First-principles data

## Zr₈Pt₄Zn₃Hg intermetallic (Immm), -1.5% (001) biaxial strain
r2SCAN results
distance from Pt to its farthest first-shell neighbor: 3.143 Å
lattice strain Δd/d0 of the (001) planes: 2.596 %

## Ag3VO4 (P-43m)
AM05 results
formation energy per atom: -1.07 eV per atom

## Ge₂SnSiO₈ (Pmmm)
r2SCAN results
conduction-band effective mass: 0.28 mₑ

## SiSn (P-3m1), -2% uniaxial strain along [11-20]
SG4 results
strain energy per atom: 3.513 meV per atom
longitudinal stress in uniaxial tension (+) or compression (−): -2.119 GPa

## cesium lithium lutetium iodide Cs₂LiLuI₆ (Fm3̄m)
HSE12s results
calculated Eg (direct): 4.348 eV

## Sr2Cu3O5 (Immm)
r2SCAN results
V/N: 12.4 Å³ per atom

## RbPbBi intermetallic (P6₃mc), +3% biaxial strain parallel to (112̄0), zero out-of-plane strain
evGW0@r²SCAN results
calculated E_gap: 0.33 eV

## α-tetrathiafulvalene (C6H4S4) (P21/c), at 6 GPa
LDA results
calculated E_gap: 0.66 eV

## indium gallium aluminum nitride In₃Ga₄AlN₈ (Pm)
r2SCAN results
photon energy at which the absorption coefficient reaches 10 μm⁻¹: 3.082 eV
589 nm reflectivity: 19.31 %
589 nm refractive index: 2.536
k (589 nm): 0.259
193 nm refractive index: 2.376
k (193 nm): 1.226

## TaTiSi₃C₅ (Cm), uniaxial strain ε = -2% along [001]
PBEsol results
density of states within about 0.2 eV of the Fermi energy: 0.201 states/eV per atom
strain energy per atom: 4.995 meV per atom
longitudinal stress in uniaxial tension (+) or compression (−): -6.607 GPa

## In8P7Sb (P-4m2), on the lattice of In8As7Sb
GW (G₀W₀@HSE06) results
calculated Eg (direct): 0.527 eV

## MnRu4Ge3 (I4/mmm)
HSE06 results
density of states within about 0.4 eV of the Fermi energy: 0.309 states/eV per atom
largest single-site spin moment (m_max): 4.091 μ_B

## Na₅HF₄ (C2/m)
r2SCAN results
conduction-band effective mass: 0.71 mₑ

## calcium chromium iridium germanide CaCrIrGe₂ (I4̄m2)
HSE06 results
remark: doubtful: it includes the strain energy of another functional's geometry
formation energy per atom: -0.54 eV per atom

## SrPd₂In intermetallic (Pmma), +1% (001) biaxial strain
r2SCAN results
density of states within about 0.2 eV of the Fermi energy: 0.381 states/eV per atom
strain energy per atom: 1.682 meV per atom
average of the two in-plane principal stresses (tension taken as positive): 1.206 GPa

## BaFeTeO₆ (P312)
r²SCAN+SOC results
largest single-site spin moment (m_max): 1.807 μ_B
largest orbital moment magnitude on any atom: 0.008 μ_B